P-6m2 TaN(10-11) on Pnma Sn2S3(001); r2SCAN+rVV10 (remark: this method failed a lab check: work of separation); work of separation 3.15 J/m²
ScAl$_{3}$/N-terminated diamond (110) interface; r2SCAN with HSE06 band edges (remark: this method failed its lab check); electron barrier 2.00 eV; hole barrier 3.30 eV
La$_{3}$S$_{4}$/InAlAs$_{2}$ (001) interface; r2SCAN meta-GGA; interface energy 0.47 J/m²
Rh$_{3}$Se$_{8}$/InGaAs$_{2}$ (001) interface; r2SCAN with HSE06 band edges (remark: this method failed its lab check); electron barrier -0.27 eV; hole barrier 0.79 eV
W (110) on top of Al$_{2}$O$_{3}$ (0001) (corundum structure); r2SCAN+rVV10 (remark: this method failed a lab check: a work of adhesion's change between two substrates); work of separation 1.37 J/m²; work of adhesion (at most twice the metal's surface energy) 1.37 J/m²; contact angle 131 degrees
monolayer PdS2 on IrO2(110); r2SCAN+rVV10 (remark: the sheet didn't stay whole); unrelaxed work of separation 0.884 J/m²; spacing 1.815 Å; work function of the contact 5.977 eV; change of vacuum level on adding the sheet -0.822 eV
In$_{0.125}$Al$_{0.0625}$Ga$_{0.8125}$Sb/GaSb interface grown on GaSb(001); HSE06 + spin-orbit coupling; electron barrier from the first layer into the second 0.026 eV; hole barrier from the first layer into the second 0.025 eV; computed first layer's gap 0.539 eV; computed second layer's gap 0.589 eV
ErH₂ contact on Cd₂SeTe(001); r2SCAN meta-GGA; interface energy -0.75 J/m²
RhGe/AlN (10-10) interface; r2SCAN meta-GGA; interface energy 2.48 J/m²
PdIn/GaAs (110) interface; r2SCAN meta-GGA; interface energy 0.91 J/m²
Al$_{0.6}$La$_{0.4}$O$_{1.5}$/GaN interface; r2SCAN meta-GGA (remark: a learned potential made the glass); insulator density 4.469 g/cm³; insulator's optical permittivity 3.275
MgS$_{1-x}$Te$_{x}$ (x = 0.5625)/In$_{x}$Al$_{1-x}$Sb (x = 0.0625) interface grown on GaSb(110); HSE06 + spin-orbit coupling; hole barrier from the first layer into the second -1.585 eV; computed first layer's gap 2.817 eV; computed second layer's gap 1.340 eV
cubic LaPb$_{3}$ (111) deposited on cubic Ge (111); r2SCAN+rVV10 (remark: this method failed a lab check: work of separation); work of separation 1.73 J/m²
Sr (001) on top of B-terminated ScB$_{2}$ (0001) (aluminium diboride structure); r2SCAN+rVV10; work of separation 2.91 J/m²; work of adhesion (at most twice the metal's surface energy) 0.84 J/m²; contact angle 0 degrees; spacing 2.14 Å
cubic InAs (110)/tetragonal CuAlTe$_{2}$ (110) interface; HSE06 hybrid DFT; valence offset (film less substrate) -0.04 eV
cubic FeNi$_{3}$ (100)/orthorhombic Sr$_{3}$GeO (010) stack; r2SCAN+rVV10 with HSE06 band edges (remark: this method failed a lab check: a barrier's change between two metals on one substrate); electron barrier 1.02 eV; hole barrier -0.36 eV
tantalum in ruthenium; r2SCAN meta-GGA; slope of the stacking-fault energy -15.138 mJ/m² per at.%; stacking-fault energy of the pure metal 702.062 mJ/m²; volume added per dissolved atom 4.084 Å³
tetragonal AlInP$_{2}$ (112) [zincblende (110)]/tetragonal CuInSe$_{2}$ (110) interface, fit 2; r2SCAN+rVV10 with HSE06 band edges (remark: not checked against measurements); valence offset (film less substrate) -0.43 eV; conduction offset (film less substrate) 1.01 eV
P-3m1 Mg(OH)2(0001) on Fm-3m TiN(100); r2SCAN+rVV10 (remark: this method missed its lab check); electronic permittivity of the film along the normal 2.55
orthorhombic Ti$_{3}$B$_{4}$ (001)/cubic BN (110) stack; r2SCAN+rVV10 with HSE06 band edges (remark: this method failed a lab check: a barrier's change between two metals on one substrate); electron barrier 2.62 eV; hole barrier 3.17 eV
cubic BP (110)/trigonal BeF$_{2}$ (10-11) interface; r2SCAN+rVV10 with HSE06 band edges; valence offset (film less substrate) 6.33 eV; conduction offset (film less substrate) -2.78 eV
As_Si at the ZrSi$_{2}$(010)/Si(001) interface, areal density 0.42 × 10¹⁴ cm⁻²; r2SCAN meta-GGA (remark: an idealized interface; this method failed its lab check); shift of the electron barrier (doped less clean) -0.01 eV
WSi$_{2}$/Si (110) interface, with interfacial B; r2SCAN meta-GGA; interface energy 1.59 J/m²
Sc$_{0.8}$Pr$_{0.2}$O$_{1.5}$/GaN interface; r2SCAN with hybrid band edges (remark: a learned potential made the glass; this method failed a lab check: barrier for electrons; 4f levels left out); electron barrier 1.66 eV
cubic Th (110)/tetragonal AgAlS$_{2}$ (101) stack; r2SCAN+rVV10 with HSE06 band edges (remark: this method failed a lab check: a barrier's change between two metals on one substrate); electron barrier 0.75 eV; hole barrier 2.44 eV
orthorhombic MoO$_{3}$ (100)/cubic Mg$_{3}$NF$_{3}$ (100) interface; r2SCAN+rVV10 with HSE06 band edges; valence offset (film less substrate) -1.52 eV; conduction offset (film less substrate) -3.80 eV
β-AlGaO$_{3}$/β-(Al$_{x}$Ga$_{1-x}$)$_{2}$O$_{3}$ (x = 0.25) interface grown on β-AlGaO$_{3}$(001); a dielectric-dependent hybrid + spin-orbit coupling (remark: this method failed a lab check: barrier for holes); hole barrier from the first layer into the second -0.157 eV
hexagonal Ti$_{2}$AlC (0001) deposited on cubic Pd$_{3}$Sn (111); r2SCAN+rVV10; work of separation 4.19 J/m²; shortest distance across 2.45 Å; contact potential -0.01 eV
Ta$_{5}$B$_{6}$/Si (100) interface; r2SCAN with HSE06 band edges (remark: this method failed its lab check); electron barrier 0.49 eV; hole barrier 0.62 eV
ZrTe3 on Ge(110); r2SCAN with HSE06 band edges (remark: this method failed its lab check); electron barrier 0.69 eV; hole barrier -0.03 eV
TiN/CdZnTe$_{2}$ (001) interface; r2SCAN with HSE06 band edges (remark: this method failed a lab check: a barrier's change between two contacts on one III–V crystal; this method failed a lab check: a barrier's change between two nitrides or other such compounds on Si or Ge); electron barrier 0.58 eV; hole barrier 0.89 eV
TaN (10-10) (P-6m2)/cubic Bi$_{4}$Si$_{3}$O$_{12}$ (110) stack; r2SCAN+rVV10 with HSE06 band edges (remark: this method failed a lab check: a barrier's change between two metals on one substrate); hole barrier 3.14 eV